r2SCAN meta-GGA run on Ge (space group Fd-3m), Se on Ge's site at the 30° Shockley partial, Burgers vector 1/6⟨112⟩, line along ⟨110⟩, glide plane (111), core structure: glide set, with its core atoms paired along the line, one defect per 16.1 Å of line finished: nearest-neighbor distance of Se in bulk, q = +1 = 2.62 angstrom, Löwdin atomic charge on Se in the bulk (q = +1) = 0.03 e, Hirshfeld magnetic moment of Se in the bulk in charge state +1 = 0.04 μB
r2SCAN meta-GGA run on Si (space group Fd-3m), substitutional Se on the Si site at the interstitial-type Frank partial dislocation, Burgers vector 1/3⟨111⟩, line along ⟨110⟩, fault plane (111), core structure: 5/7 ring, with every atom fourfold, one defect per 15.4 Å of line finished: nearest-neighbor distance of Se in bulk, q = +1 = 2.54 angstrom, Löwdin atomic charge on Se in the bulk (q = +1) = 0.04 e, Hirshfeld magnetic moment of Se in the bulk in charge state +1 = 0.05 μB